DFT results

Within r2SCAN meta-GGA, RbLiSO4 (P21/c) is found to have a 4p orbital population per Rb atom (occupied states) of 6.0, a normalized first moment of the occupied Rb 4p projected density of states about the VBM of -8.35 eV, a 3p orbital population per S atom (occupied states) of 1.2, a normalized first moment of the occupied S 3p projected density of states about the VBM of -5.81 eV, a 2p orbital population per O atom (occupied states) of 5.0 and a normalized first moment of the occupied O 2p projected density of states about the VBM of -2.48 eV.
Within r²SCAN+rVV10, Y8InSe4 (I4/m) is found to have a 4d orbital population per Y atom (occupied states) of 2.1, a DOS-weighted average of E − EF over occupied Y 4d states of -2.02 eV, a 5s orbital population per In atom (occupied states) of 1.2, a DOS-weighted average of E − EF over occupied In 5s states of -5.64 eV, a 5p orbital population per In atom (occupied states) of 2.6 and a DOS-weighted average of E − EF over occupied In 5p states of -1.75 eV.
Within r²SCAN+U, NaCo(SO4)F·2H2O (P21/m) is found to have a 3d orbital population per Co atom (occupied states) of 7.2, a normalized first moment of the occupied Co 3d projected density of states about the VBM of -2.04 eV, a 1s orbital population per H atom (occupied states) of 0.4, a normalized first moment of the occupied H 1s projected density of states about the VBM of -7.97 eV, a 3p orbital population per S atom (occupied states) of 1.2 and a normalized first moment of the occupied S 3p projected density of states about the VBM of -6.64 eV.
Within r2SCAN meta-GGA, Hf3C2S (P63/mmc) is found to have a 5d orbital population per Hf atom (occupied states) of 2.9, a 2p orbital population per C atom (occupied states) of 3.4, a DOS-weighted average of E − EF over occupied C 2p states of -3.95 eV, a 3p orbital population per S atom (occupied states) of 4.6 and a DOS-weighted average of E − EF over occupied S 3p states of -5.70 eV.
Within r²SCAN+rVV10, Zn3AsBr3 (Pm) is found to have a 3d orbital population per Zn atom (occupied states) of 10, a normalized first moment of the occupied Zn 3d projected density of states about the VBM of -6.91 eV, a 4s orbital population per As atom (occupied states) of 1.8, a normalized first moment of the occupied As 4s projected density of states about the VBM of -10.55 eV, a 4p orbital population per As atom (occupied states) of 4.7 and a normalized first moment of the occupied As 4p projected density of states about the VBM of -2.04 eV.
Within r2SCAN meta-GGA, Pt3B2 (R-3c) is found to have a 5d orbital population per Pt atom (occupied states) of 8.8, a DOS-weighted average of E − EF over occupied Pt 5d states of -4.68 eV, a 2p orbital population per B atom (occupied states) of 2.5 and a DOS-weighted average of E − EF over occupied B 2p states of -5.93 eV.
Within r2SCAN meta-GGA, Zr4ON3 (Cmmm) is found to have a 4d orbital population per Zr atom (occupied states) of 2.5, a DOS-weighted average of E − EF over occupied Zr 4d states of -4.19 eV, a 2p orbital population per O atom (occupied states) of 5.0, a DOS-weighted average of E − EF over occupied O 2p states of -7.09 eV, a 2p orbital population per N atom (occupied states) of 4.1 and a DOS-weighted average of E − EF over occupied N 2p states of -5.63 eV.
YCoB4 (Pbam) was studied in r2SCAN meta-GGA, where its 4d orbital population per Y atom (occupied states) equals 2.0, its DOS-weighted average of E − EF over occupied Y 4d states equals -4.36 eV, its 3d orbital population per Co atom (occupied states) equals 7.7, its DOS-weighted average of E − EF over occupied Co 3d states equals -2.52 eV, its 2p orbital population per B atom (occupied states) equals 2.5 and its DOS-weighted average of E − EF over occupied B 2p states equals -4.62 eV.
Sr2Pd3PtSn4 (P-4m2) was studied in r2SCAN meta-GGA, where its 4d orbital population per Pd atom (occupied states) equals 9.4, its DOS-weighted average of E − EF over occupied Pd 4d states equals -3.28 eV, its 5d orbital population per Pt atom (occupied states) equals 9.1, its DOS-weighted average of E − EF over occupied Pt 5d states equals -3.32 eV, its 5s orbital population per Sn atom (occupied states) equals 1.5 and its DOS-weighted average of E − EF over occupied Sn 5s states equals -7.56 eV.
Pd12Pt5Au (C2/m) was studied in r2SCAN meta-GGA, where its 4d orbital population per Pd atom (occupied states) equals 9.2, its DOS-weighted average of E − EF over occupied Pd 4d states equals -2.66 eV, its 5d orbital population per Pt atom (occupied states) equals 8.9, its DOS-weighted average of E − EF over occupied Pt 5d states equals -3.00 eV, its 5d orbital population per Au atom (occupied states) equals 9.7 and its DOS-weighted average of E − EF over occupied Au 5d states equals -4.17 eV.
Within r²SCAN+rVV10, Tl2GaBr3 (Immm) is found to have a 6s orbital population per Tl atom (occupied states) of 1.9, a normalized first moment of the occupied Tl 6s projected density of states about the VBM of -4.22 eV, a 6p orbital population per Tl atom (occupied states) of 0.8, a 4s orbital population per Ga atom (occupied states) of 1.9, a normalized first moment of the occupied Ga 4s projected density of states about the VBM of -3.36 eV and a 4p orbital population per Ga atom (occupied states) of 0.9.
Within r2SCAN meta-GGA, SrNiPtGa2 (P4/nmm) is found to have a 4p orbital population per Ga atom (occupied states) of 2.4 and a DOS-weighted average of E − EF over occupied Ga 4p states of -3.00 eV.
Ti12CuAl3 (P4/mmm) was studied in r2SCAN meta-GGA, where its 3d orbital population per Ti atom (occupied states) equals 3.0, its DOS-weighted average of E − EF over occupied Ti 3d states equals -1.25 eV, its 3d orbital population per Cu atom (occupied states) equals 9.6, its DOS-weighted average of E − EF over occupied Cu 3d states equals -3.18 eV, its 3p orbital population per Al atom (occupied states) equals 2.7 and its DOS-weighted average of E − EF over occupied Al 3p states equals -2.46 eV.
Within r²SCAN+U+rVV10, Mn3OCl5 (P-1) is found to have a 3d orbital population per Mn atom (occupied states) of 5.1, a normalized first moment of the occupied Mn 3d projected density of states about the VBM of -3.22 eV, a 2p orbital population per O atom (occupied states) of 5.1, a normalized first moment of the occupied O 2p projected density of states about the VBM of -2.86 eV, a 3p orbital population per Cl atom (occupied states) of 5.6 and a normalized first moment of the occupied Cl 3p projected density of states about the VBM of -2.87 eV.
C13H21NO2S2 (P21) was studied in r²SCAN+rVV10, where its 2p orbital population per N atom (occupied states) equals 3.8, its normalized first moment of the occupied N 2p projected density of states about the VBM equals -4.47 eV, its 3p orbital population per S atom (occupied states) equals 3.2 and its normalized first moment of the occupied S 3p projected density of states about the VBM equals -3.77 eV.
Y4GeS3 (I4/mmm) was studied in r2SCAN meta-GGA, where its 4d orbital population per Y atom (occupied states) equals 2.1, its 4s orbital population per Ge atom (occupied states) equals 1.3, its DOS-weighted average of E − EF over occupied Ge 4s states equals -8.80 eV, its 4p orbital population per Ge atom (occupied states) equals 3.2, its DOS-weighted average of E − EF over occupied Ge 4p states equals -2.26 eV and its 3p orbital population per S atom (occupied states) equals 4.7.
Li4CoIrO6 (C2) was studied in r²SCAN+U, where its 3d orbital population per Co atom (occupied states) equals 7.2, its normalized first moment of the occupied Co 3d projected density of states about the VBM equals -3.00 eV, its 5d orbital population per Ir atom (occupied states) equals 6.4, its normalized first moment of the occupied Ir 5d projected density of states about the VBM equals -4.62 eV, its 2p orbital population per O atom (occupied states) equals 5.1 and its normalized first moment of the occupied O 2p projected density of states about the VBM equals -3.95 eV.
Sc4InAlN2 (P-6m2) was studied in r2SCAN meta-GGA, where its 3p orbital population per Al atom (occupied states) equals 2.4, its DOS-weighted average of E − EF over occupied Al 3p states equals -1.96 eV, its 2p orbital population per N atom (occupied states) equals 4.2 and its DOS-weighted average of E − EF over occupied N 2p states equals -4.10 eV.
Within r2SCAN meta-GGA, Sr3Mg7Au4 (C2/m) is found to have a 5d orbital population per Au atom (occupied states) of 9.8 and a DOS-weighted average of E − EF over occupied Au 5d states of -4.93 eV.
Mg6Pd5Zn (Immm) was studied in r2SCAN meta-GGA, where its 4d orbital population per Pd atom (occupied states) equals 9.7, its DOS-weighted average of E − EF over occupied Pd 4d states equals -3.18 eV, its 3d orbital population per Zn atom (occupied states) equals 10 and its DOS-weighted average of E − EF over occupied Zn 3d states equals -7.66 eV.
Within r2SCAN meta-GGA, Mn4Co3Ni (P4/mmm) is found to have a 3d orbital population per Mn atom (occupied states) of 5.7, a DOS-weighted average of E − EF over occupied Mn 3d states of -2.18 eV, a 3d orbital population per Co atom (occupied states) of 7.9, a DOS-weighted average of E − EF over occupied Co 3d states of -1.80 eV, a 3d orbital population per Ni atom (occupied states) of 8.8 and a DOS-weighted average of E − EF over occupied Ni 3d states of -2.53 eV.
SbSI (Pnma) was studied in r²SCAN+rVV10, where its 5s orbital population per Sb atom (occupied states) equals 1.9, its normalized first moment of the occupied Sb 5s projected density of states about the VBM equals -8.13 eV, its 5p orbital population per Sb atom (occupied states) equals 2.4, its 3p orbital population per S atom (occupied states) equals 4.5, its normalized first moment of the occupied S 3p projected density of states about the VBM equals -2.78 eV and its 5p orbital population per I atom (occupied states) equals 5.2.
Sc2Mn2Fe15 (R-3m) was studied in r2SCAN meta-GGA, where its 3d orbital population per Sc atom (occupied states) equals 1.9, its DOS-weighted average of E − EF over occupied Sc 3d states equals -1.73 eV, its 3d orbital population per Mn atom (occupied states) equals 5.7, its DOS-weighted average of E − EF over occupied Mn 3d states equals -2.25 eV, its 3d orbital population per Fe atom (occupied states) equals 6.8 and its DOS-weighted average of E − EF over occupied Fe 3d states equals -2.35 eV.
Within r2SCAN meta-GGA, BaZn2Sn2 (I4/mmm) is found to have a 5p orbital population per Sn atom (occupied states) of 3.4 and a DOS-weighted average of E − EF over occupied Sn 5p states of -2.73 eV.
Within r2SCAN meta-GGA, Cr2FePd8 (C2/m) is found to have a 3d orbital population per Cr atom (occupied states) of 4.8, a DOS-weighted average of E − EF over occupied Cr 3d states of -1.83 eV, a 3d orbital population per Fe atom (occupied states) of 6.3, a DOS-weighted average of E − EF over occupied Fe 3d states of -4.08 eV, a 4d orbital population per Pd atom (occupied states) of 9.3 and a DOS-weighted average of E − EF over occupied Pd 4d states of -2.90 eV.
La8CoRhPt2 (P2/m) was studied in r2SCAN meta-GGA, where its 4d orbital population per Rh atom (occupied states) equals 8.3, its DOS-weighted average of E − EF over occupied Rh 4d states equals -2.85 eV, its 5d orbital population per Pt atom (occupied states) equals 8.8 and its DOS-weighted average of E − EF over occupied Pt 5d states equals -3.94 eV.
HfPdCuSi2 (I-4m2) was studied in r2SCAN meta-GGA, where its 3p orbital population per Si atom (occupied states) equals 3.1 and its DOS-weighted average of E − EF over occupied Si 3p states equals -4.50 eV.
Within r2SCAN meta-GGA, Fe5Rh2Pd2 (C2/m) is found to have a 3d orbital population per Fe atom (occupied states) of 6.6, a DOS-weighted average of E − EF over occupied Fe 3d states of -3.01 eV, a 4d orbital population per Rh atom (occupied states) of 8.4, a DOS-weighted average of E − EF over occupied Rh 4d states of -2.81 eV, a 4d orbital population per Pd atom (occupied states) of 9.3 and a DOS-weighted average of E − EF over occupied Pd 4d states of -3.49 eV.
VSe2 (P63/mmc) was studied in r²SCAN+rVV10, where its 3d orbital population per V atom (occupied states) equals 3.8, its DOS-weighted average of E − EF over occupied V 3d states equals -2.51 eV, its 4p orbital population per Se atom (occupied states) equals 4.4 and its DOS-weighted average of E − EF over occupied Se 4p states equals -3.33 eV.
Within r2SCAN meta-GGA, Y3RhPt2In2Ge (Amm2) is found to have a 4d orbital population per Y atom (occupied states) of 2.0, a DOS-weighted average of E − EF over occupied Y 4d states of -2.71 eV, a 4d orbital population per Rh atom (occupied states) of 8.4, a DOS-weighted average of E − EF over occupied Rh 4d states of -2.50 eV, a 5d orbital population per Pt atom (occupied states) of 9.0 and a DOS-weighted average of E − EF over occupied Pt 5d states of -3.47 eV.
Y2Pd4InSi3 (P-4m2) was studied in r2SCAN meta-GGA, where its 5p orbital population per In atom (occupied states) equals 2.2, its DOS-weighted average of E − EF over occupied In 5p states equals -3.58 eV, its 3p orbital population per Si atom (occupied states) equals 2.9 and its DOS-weighted average of E − EF over occupied Si 3p states equals -3.44 eV.
Tl3GaBr6 (Cmc21) was studied in r²SCAN+rVV10, where its 4p orbital population per Br atom (occupied states) equals 5.3 and its normalized first moment of the occupied Br 4p projected density of states about the VBM equals -1.86 eV.